crystal & space group & case & theory & remark & result \\
\hline
BaSrPt$_{2}$As$_{2}$ & P$\bar{3}$m1, No. 164 & neutral Ba vacancy, 24-atom cell & PBEsol & - & mean outward displacement of first-shell atoms from the defect site 0.019 Å; largest atomic shift in the host crystal 0.067 Å \\
SnPbSi6 & R3m & neutral Si-on-Sn antisite, 32-atom cell & PBE & - & mean outward displacement of first-shell atoms from the defect site -0.175 Å; largest atomic shift in the host crystal 0.177 Å \\
Ru$_{4}$Ge$_{3}$C & R3, No. 146 & neutral Ru vacancy (site 1 of 2), 32-atom cell & PBE & doubtful: the result may have an error that comes from the set-up or the analysis & mean outward displacement of first-shell atoms from the defect site 0.307 Å \\
TiWPd$_{2}$Si$_{4}$ & P4/mmm, No. 123 & neutral W vacancy, 32-atom cell & PBEsol & - & mean outward displacement of first-shell atoms from the defect site -0.061 Å; largest atomic shift in the host crystal 0.087 Å \\
Ga$_{6}$PAs$_{2}$Sb$_{3}$ & Pm, No. 6 & neutral Ga vacancy (site 4 of 6), 24-atom cell & PBE & - & mean outward displacement of first-shell atoms from the defect site -0.285 Å; largest atomic shift in the host crystal 0.776 Å \\
SnGe3SSe3 & Pm & neutral Sn vacancy, 32-atom cell & r2SCAN+rVV10 & - & mean outward displacement of first-shell atoms from the defect site -0.081 Å; largest atomic shift in the host crystal 0.193 Å \\
CoNiSi4 & P4/mmm & neutral Si-on-Ni antisite, 24-atom cell & PBEsol & - & mean outward displacement of first-shell atoms from the defect site 0.094 Å; largest atomic shift in the host crystal 0.094 Å \\
NbTaMo$_{2}$ & I4/mmm, No. 139 & neutral Mo-on-Ta antisite defect, under -3% of biaxial strain in the (001) plane, 32-atom cell & PBEsol & - & mean outward displacement of first-shell atoms from the defect site -0.023 Å; largest atomic shift in the host crystal 0.023 Å \\
Hf$_{3}$ZrO$_{8}$ & I$\bar{4}$2m, No. 121 & neutral Zr-on-Hf antisite defect (site 2 of 2), 24-atom cell & PBEsol & - & mean outward displacement of first-shell atoms from the defect site 0.017 Å; largest atomic shift in the host crystal 0.018 Å \\
In$_{2}$GaAs$_{2}$Sb & P3m1, No. 156 & neutral As-on-Ga antisite defect, 24-atom cell & r²SCAN & - & mean outward displacement of first-shell atoms from the defect site 0.083 Å; largest atomic shift in the host crystal 0.124 Å \\
Pb$_{2}$SeTe & R$\bar{3}$m, No. 166 & neutral Pb vacancy, 28-atom cell & PBEsol & - & mean outward displacement of first-shell atoms from the defect site 0.040 Å; largest atomic shift in the host crystal 0.122 Å \\
GeSb$_{2}$S$_{4}$ & R3m, No. 160 & neutral Ge-on-Sb antisite defect (site 2 of 2), 28-atom cell & rev-vdW-DF2 & - & mean outward displacement of first-shell atoms from the defect site -0.033 Å; largest atomic shift in the host crystal 0.139 Å \\
Sn$_{3}$Ge$_{4}$Si$_{3}$ & R3m, No. 160 & neutral Sn-on-Si antisite defect (next to 4 Sn), 30-atom cell & PBEsol & - & mean outward displacement of first-shell atoms from the defect site 0.163 Å; largest atomic shift in the host crystal 0.167 Å \\
AuGaAl & I$\bar{4}$m2, No. 119 & neutral Ga-on-Au antisite defect, under +4.5% of biaxial strain in the (001) plane, 24-atom cell & PBEsol & - & mean outward displacement of first-shell atoms from the defect site 0.039 Å; largest atomic shift in the host crystal 0.083 Å \\
yttrium platinum antimonide (YPtSb) & F$\bar{4}$3m, No. 216 & neutral Pt vacancy, 48-atom cell & PBE & - & mean outward displacement of first-shell atoms from the defect site -0.072 Å; largest atomic shift in the host crystal 0.172 Å \\
LuNiP & F$\bar{4}$3m, No. 216 & neutral Lu vacancy, 24-atom cell & PBEsol & - & mean outward displacement of first-shell atoms from the defect site -0.926 Å; largest atomic shift in the host crystal 0.926 Å \\
Si$_{4}$N$_{4}$SeO & Cm, No. 8 & neutral Si vacancy (4-fold site), 30-atom cell & PBEsol & - & mean outward displacement of first-shell atoms from the defect site 0.138 Å; largest atomic shift in the host crystal 0.381 Å \\
hafnium germanate (HfGeO$_{4}$) & Cmmm, No. 65 & neutral O vacancy (next to 1 Ge and 2 Hf), under -0.8% of biaxial strain in the (010) plane (on the ordered crystal's own axes), 24-atom cell & PBEsol & - & mean outward displacement of first-shell atoms from the defect site -0.139 Å; largest atomic shift in the host crystal 0.495 Å \\
PbCdSnTe3 & P3m1 & neutral Te vacancy (next to 3 Pb and 3 Sn), 24-atom cell & r²SCAN & - & mean outward displacement of first-shell atoms from the defect site -0.136 Å; largest atomic shift in the host crystal 0.379 Å \\
In$_{3}$As$_{2}$Sb & P3m1, No. 156 & neutral Sb-on-In antisite defect (next to 4 As), 24-atom cell & r²SCAN & - & mean outward displacement of first-shell atoms from the defect site 0.073 Å; largest atomic shift in the host crystal 0.117 Å \\
InCu$_{3}$O$_{2}$ & R$\bar{3}$m, No. 166 & neutral In vacancy, 24-atom cell & PBE & - & mean outward displacement of first-shell atoms from the defect site 0.038 Å; largest atomic shift in the host crystal 0.038 Å \\
HfTa4C5 & C2/m & neutral C vacancy (next to 2 Hf and 4 Ta), 30-atom cell & PBEsol & - & mean outward displacement of first-shell atoms from the defect site 0.079 Å; largest atomic shift in the host crystal 0.106 Å \\
normal spinel dizinc stannate & - & neutral Zn-on-Sn antisite defect, 28-atom cell & PBE & - & mean outward displacement of first-shell atoms from the defect site 0.016 Å; largest atomic shift in the host crystal 0.050 Å \\
Zn$_{2}$SSe & P$\bar{4}$m2, No. 115 & neutral Zn vacancy, 32-atom cell & PBE & - & mean outward displacement of first-shell atoms from the defect site -0.074 Å; largest atomic shift in the host crystal 0.159 Å \\